DFT results

* Cu2AgCo (space group C2/m), +2% biaxial strain in the (001) plane: EAM (force field) elastic strain energy 1.775 meV atom⁻¹, average in-plane normal stress (+ tensile, − compressive) 0.978 GPa
* NiCo3Ge4 (space group R3), +1.6% biaxial strain in the (0001) plane: LDA elastic strain energy 5.895 meV atom⁻¹, average in-plane normal stress (+ tensile, − compressive) 4.858 GPa
* Al2GaB2As5 (space group Imm2), -3% uniaxial strain along [100]: MACE-MPA-0+D3(BJ) (machine-learned potential) elastic strain energy 5.229 meV atom⁻¹, uniaxial stress σ (positive in tension) -2.886 GPa
* GeSb2Se4, sheet, +3.6% biaxial strain in its plane: rev-vdW-DF2 elastic strain energy 17.39 meV atom⁻¹, average in-plane stress (tensile positive) 3.777 N/m
* ordered In0.5Al0.5As0.5Sb0.5 (space group Pmm2), +3% biaxial strain in the (100) plane: PET-OMAD-S (machine-learned potential) elastic strain energy 14.91 meV atom⁻¹, average in-plane normal stress (+ tensile, − compressive) 2.711 GPa
* hexagonal VB2, -3% biaxial strain in the (0001) plane, other dimensions held: MACE-MPA-0 (machine-learned potential) elastic strain energy 40.78 meV atom⁻¹, average in-plane normal stress (+ tensile, − compressive) -30.32 GPa
* ordered Hf0.5Zr0.5S2 (space group P-3m1), +1.6% biaxial strain in the (0001) plane: LDA elastic strain energy 5.459 meV atom⁻¹, average in-plane normal stress (+ tensile, − compressive) 2.626 GPa
* B1 ZnO, -1% biaxial strain in the (111) plane: PBE elastic strain energy 2.039 meV atom⁻¹, average in-plane normal stress (+ tensile, − compressive) -3.037 GPa
* HfSiO4 (space group F-43m), +1% biaxial strain in the (111) plane: CHGNet 0.3.0 (machine-learned potential) elastic strain energy 1.387 meV atom⁻¹, average in-plane normal stress (+ tensile, − compressive) 1.003 GPa
* A-type La2O3, -1.5% biaxial strain in the (0001) plane: PET-OMat-S+D3(BJ) (machine-learned potential) elastic strain energy 5.214 meV atom⁻¹, average in-plane normal stress (+ tensile, − compressive) -3.450 GPa
* Ga2InLuO6 (space group P-3m1), -3% biaxial strain in the (0001) plane, other dimensions held: PBEsol (remark: doubtful) elastic strain energy 30.91 meV atom⁻¹
* HfTi4C2N3 (space group R3m), +1% biaxial strain in the (0001) plane, other dimensions held: PET-OMat-S (machine-learned potential) elastic strain energy 3.893 meV atom⁻¹, average in-plane normal stress (+ tensile, − compressive) 5.921 GPa
* ZrWO5 (space group Pm), -3% biaxial strain in the (100) plane: PBEsol (remark: doubtful) elastic strain energy 17.74 meV atom⁻¹
* Li2TaNbO6 (space group Pmm2), +2.4% shear strain between [010] and [001]: PBE elastic strain energy 0.901 meV atom⁻¹, τ 0.936 GPa
* ordered HfSn0.5Si0.5O4 (space group P-1), -0.5% biaxial strain in the (010) plane: PBEsol elastic strain energy 0.780 meV atom⁻¹, average in-plane normal stress (+ tensile, − compressive) -1.947 GPa
* zinc-blende AlN, -1.6% biaxial strain in the (110) plane: PBE elastic strain energy 7.825 meV atom⁻¹, average in-plane normal stress (+ tensile, − compressive) -7.333 GPa
* ordered PbHf0.5Ti0.5O3 (space group P4mm), -1.6% biaxial strain in the (110) plane: MACE-MPA-0 (machine-learned potential) elastic strain energy 4.481 meV atom⁻¹, average in-plane normal stress (+ tensile, − compressive) -3.373 GPa
* RhRu2 (space group Cmcm), -3% biaxial strain in the (100) plane, other dimensions held: PET-OMAD-S (machine-learned potential) elastic strain energy 63.07 meV atom⁻¹, average in-plane normal stress (+ tensile, − compressive) -27.35 GPa
* Sc3RuIr2P3 (space group Amm2), +2% biaxial strain in the (010) plane: PET-OMAD-S (machine-learned potential) elastic strain energy 11.90 meV atom⁻¹, average in-plane normal stress (+ tensile, − compressive) 6.291 GPa
* ordered Ge0.1875Si0.8125 (space group Cm), -2% uniaxial strain along [100]: Tersoff (force field) elastic strain energy 4.215 meV atom⁻¹, uniaxial stress σ (positive in tension) -3.298 GPa
* PtHfSi2 (space group Pmc21), -3.6% biaxial strain in the (010) plane, other dimensions held: PET-OMat-S (machine-learned potential) elastic strain energy 42.62 meV atom⁻¹, average in-plane normal stress (+ tensile, − compressive) -12.50 GPa
* anatase-type ZrO2 (space group I41/amd), +3% biaxial strain in the (001) plane, other dimensions held: PBE elastic strain energy 30.54 meV atom⁻¹, average in-plane normal stress (+ tensile, − compressive) 10.52 GPa
* RuBiO3 (space group R3c), +2% biaxial strain in the (11-20) plane, other dimensions held: MACE-MPA-0 (machine-learned potential) elastic strain energy 7.641 meV atom⁻¹, average in-plane normal stress (+ tensile, − compressive) 4.586 GPa
* ZnSnPAs (space group I212121), +1% biaxial strain in the (001) plane: PET-MAD-S 1.6 (machine-learned potential) elastic strain energy 1.481 meV atom⁻¹, average in-plane normal stress (+ tensile, − compressive) 0.934 GPa